{"formula": "RbMgCrBr6", "sg": "P312, trigonal", "xc": "DFT-r2SCAN", "remark": "doubtful", "average electron effective mass [m0]": 7.59}
{"formula": "MgLaNi2Ga2", "sg": "P-3m1, trigonal", "xc": "DFT-PBEsol", "calculated bandgap energy [eV]": 0.00}
{"formula": "BaAg2Sb2", "sg": "P4/nmm", "xc": "DFT-r2SCAN", "average volume per atom [Å³/atom]": 27.3}
{"formula": "Ag3CuAl2", "case": "(110) film, ~9 Å thick, indexed on the ordered crystal's axes, outermost Ag replaced by Pt", "xc": "DFT-PBEsol", "remark": "doubtful", "average DOS within approximately ±0.2 eV of the Fermi level [states/eV per atom]": 0.274}
{"formula": "MgScZr(100) surface", "sg": "I4mm, tetragonal", "case": "8.0 Å thick film", "xc": "EV93", "average DOS within approximately ±0.2 eV of the Fermi level [states/eV per atom]": 1.047}
{"formula": "D03 Ta3W(110) surface", "case": "6.9 Å thick film", "xc": "MGGAC", "average DOS within approximately ±0.2 eV of the Fermi level [states/eV per atom]": 1.136}
{"formula": "ordered YHf0.5Zr0.5Zn6", "sg": "P-6m2, hexagonal", "xc": "DFT (LDA)", "remark": "doubtful: it includes the strain energy of another functional's geometry", "formation energy referenced to the P-6m2 phases of YZrZn6 and YHfZn6 [meV atom⁻¹]": -0.383}
{"formula": "ScNi2Al3", "sg": "P63/mmc, hexagonal", "case": "Zn_{Ni}, substituted fraction x = 1/16", "xc": "PBEsol+DMFT", "largest paramagnetic-state d-shell local moment at long times [Bohr magnetons]": 0.044, "largest equal-time local magnetic moment of any d shell [Bohr magnetons]": 0.952}
{"formula": "VSe2", "sg": "P-6m2, hexagonal", "case": "sheet, 4-layer stack", "xc": "r2SCAN+rVV10", "calculated bandgap energy [eV]": 0.21}
{"formula": "MoZr2N3", "sg": "P21/m, monoclinic", "xc": "DFT-PBEsol", "heat of formation [eV/atom]": -1.40}
{"formula": "Hf2Zr3C5", "sg": "C2/m", "case": "(100) surface, 4.7 Å film", "xc": "HISS", "remark": "doubtful: it includes the strain energy of another functional's geometry", "surface energy σ [J/m²]": 4.52}
{"formula": "Ti4VGa5", "sg": "P4/mmm, tetragonal", "xc": "SevenNet-0 (machine-learned potential)", "average volume per atom [Å³/atom]": 15.3}
{"formula": "SnGeBi4Se8", "sg": "Cm", "case": "sheet, 1 layer", "xc": "HSE06+D3(BJ)", "calculated bandgap energy [eV]": 0.26}
{"formula": "Y3Si2", "sg": "P4/mbm, tetragonal", "case": "v_{Si}⁰, Y-rich case, periodic cell with 30 atoms", "xc": "DFT-PBEsol", "defect formation enthalpy ΔH_f [eV]": 0.66}
{"formula": "In3P2As", "sg": "C2, monoclinic", "xc": "DFT-PBEsol", "remark": "without LO-TO splitting", "top zone-centre optical mode [cm-1]": 326}
{"formula": "Th2S3-type Ti2O3", "case": "Pb_{Ti} (site 2 of 2), substituted fraction x = 1/16", "xc": "r2SCAN+rVV10", "substitution energy [eV]": 8.11}
{"formula": "OsCd2C6N6", "sg": "P-31m, trigonal", "case": "S_{N}, substituted fraction x = 1/18", "xc": "mBEEF", "net μ_spin per cell [Bohr magnetons]": 1, "maximum local spin moment [Bohr magnetons]": 0.348}
{"formula": "VRuO3", "sg": "P-1", "case": "(010) surface, 8.5 Å film", "xc": "DFT-r2SCAN", "remark": "doubtful", "surface energy σ [J/m²]": 1.65}
{"formula": "Ti5TaRu6", "sg": "Immm", "case": "(001) surface, 19.5 Å film", "xc": "DFT-HSE06", "average DOS within approximately ±0.2 eV of the Fermi level [states/eV per atom]": 0.378}
{"formula": "Zr4CN3", "sg": "P-1, triclinic", "case": "B_{C}, substituted fraction x = 1/4", "xc": "PET-OMAD-S (machine-learned potential)", "substitution energy [eV]": 0.93}
{"formula": "Na3ScBr6(0001) surface", "sg": "P-31c, trigonal", "case": "6.5 Å thick film", "xc": "DFT-PBEsol", "ionization potential [eV]": 6.42}
{"formula": "PdNi4Cu4(001) surface", "sg": "I4/mmm, tetragonal", "case": "3.5 Å thick film", "xc": "DFT-HSE06", "remark": "doubtful", "WF [eV]": 4.39}
{"formula": "La2PbSnO6", "sg": "R3, rhombohedral", "case": "Cl_{O} (3-fold site), substituted fraction x = 1/24", "xc": "DFT-HSE06", "remark": "doubtful", "substitution energy [eV]": 3.13}
{"formula": "Mg2RhSi", "sg": "P63/mmc, hexagonal", "xc": "DFT-PBEsol", "lowest ω_opt(Γ) (< 0 if imaginary) [cm-1]": 103.7}
{"formula": "Fe3Ni2", "sg": "Pmna, orthorhombic", "xc": "PET-OMat-S (machine-learned potential)", "remark": "without LO-TO splitting", "top zone-centre optical mode [cm-1]": 311}
{"formula": "Cs3F2Cl(10-10) surface", "sg": "P-3m1, trigonal", "case": "3.8 Å thick film", "xc": "DFT-PBEsol", "surface energy σ [J/m²]": 0.21}
{"formula": "Y2LuScO6(010) surface", "sg": "P21/c, monoclinic", "case": "10.9 Å thick film", "xc": "MACE-MPA-0 (machine-learned potential)", "surface energy σ [J/m²]": 1.30}
{"formula": "AlZn2SbO6", "sg": "R3, rhombohedral", "xc": "DFT-HSE06", "calculated bandgap energy [eV]": 4.07}
{"formula": "SrB2PbO6", "sg": "R-3, rhombohedral", "xc": "DFT-r2SCAN", "cell parameter a [Å]": 5.032, "lattice parameter c [Å]": 17.30}
{"formula": "Cs2HfCl4Br2(001) surface", "sg": "C2/m, monoclinic", "case": "12.2 Å thick film", "xc": "DFT-PBEsol", "EA [eV]": 2.74}
{"formula": "ScPd2Ni", "sg": "P4/mmm, tetragonal", "case": "v_{Ni}⁰, 32-atom cell, chemical potentials of the pure elements", "xc": "DFT-HSE06", "remark": "doubtful: it includes the strain energy of another functional's geometry", "defect formation enthalpy ΔH_f [eV]": 0.48}
{"formula": "ScFe2GeC", "sg": "Cmcm, orthorhombic", "xc": "DFT-HSE06", "average DOS within approximately ±0.4 eV of the Fermi level [states/eV per atom]": 0.281, "spin polarization near E_F [%]": 5.53, "maximum local spin moment [Bohr magnetons]": 2.697}